DFT results

Task: estimate the r²SCANh result for ScInN2 in P-6m2 (+1.2% uniaxial strain along [0001]).
Answer: calculated minimum direct band gap 1.673 eV

Task: estimate the PBE result for MgZn2Se3 in P3m1.
Answer: mean atomic volume 24.7 Å^3/atom

Task: estimate the rev-vdW-DF2 result for hexagonal C1 In1 Mg1 Sc1 in P6̄m2, #187.
Answer: density of states within about 0.2 eV of the Fermi energy 0.531 states/eV per atom

Task: estimate the r2SCAN result for cubic titanium carbide in Fm3̄m, #225 (lattice parameters set to VC values) (remark: without LO-TO splitting).
Answer: ω_max(Γ) 642 cm-1

Task: estimate the r2SCAN result for orthorhombic ordered HfGe₀.₅Si₀.₅O₄ in Cmm2, #35 (+3.6% [001]/[100] shear strain).
Answer: calculated band gap 3.44 eV

Task: estimate the PBEsol result for monoclinic ordered In₀.₅Al₁.₅O₃ in Pm, #6 (remark: doubtful).
Answer: reciprocal of the direction-averaged inverse hole effective mass 2.538 m0

Q: What does PBEsol give for rhombohedral Mn1 O8 Sr3 V1 in R3m, #160 ((0001)-plane biaxial strain: +2%)?
A: The reciprocal of the direction-averaged inverse hole effective mass is 3.499 m0, the maximum site-projected spin moment is 1.583 Bohr magnetons, the ΔE vs. the undeformed cell is 3.951 meV atom⁻¹ and the average in-plane normal stress (+ tensile, − compressive) is 2.471 GPa.

Task: estimate the rev-vdW-DF2 result for trigonal ordered MoSSe₀.₅Te₀.₅ in P3m1, #156 ((0001)-plane biaxial strain: -3%).
Answer: lattice strain perpendicular to the (0001) planes 1.423 %